DFT results

When the Co<sub>3</sub>Pt<sub>4</sub>Ni (100) surface (I4/mmm) (7.5 Å thin film) is calculated with HISS, the work function φ is 4.68 eV. When the (001) surface of YNiGa2 (Cmcm) (13.1 Å film) is calculated with PBEsol, the work function φ is 4.19 eV. When the Mg<sub>4</sub>IrCu (101) surface (P4/mmm) (9.1 Å thin film) is calculated with HSE06, the work function φ is 3.06 eV. We ran HISS on the BaPdIn (001) surface (C2/m) (5.7 Å thin film) and found that its work function φ is 2.13 eV. When a slab cut parallel to the (001) plane of Ti<sub>3</sub>SiC (thickness t ≈ 12 Å (ordered-cell indices), Ta substitution at the outermost Ti sites) is calculated with PBEsol, the work function φ is 4.27 eV. When the ZrCoC (10-10) surface (P-62m) (20.6 Å thin film) is calculated with PBEsol, the work function φ is 3.11 eV. We ran optB88-vdW on the (11-20) surface of BaPdInGa (R3m) (6.7 Å film) and found that its work function φ is 2.63 eV. When a slab cut parallel to the (010) plane of Ce<sub>2</sub>Ru<sub>2</sub>Al (~10 Å thick) is calculated with LDA, the work function φ is 2.79 eV. When the RhCoAl<sub>2</sub> (110) surface (Fm-3m) (8.2 Å thin film) is calculated with r2SCAN, the work function φ is 4.90 eV. When the Hf<sub>3</sub>Sb (100) surface (I-4) (11.1 Å thin film) is calculated with PBEsol, the work function φ is 3.67 eV. When a neutral vacant Re site in a sheet of ZrReS<sub>4</sub> (36 atoms per supercell) is calculated with HSE06, the work function φ is 6.03 eV. When an isolated sheet of W<sub>2</sub>N<sub>3</sub> (P6<sub>3</sub>/mmc) (1L nanosheet) is calculated with HSE06+D3(BJ), the work function φ is 7.45 eV.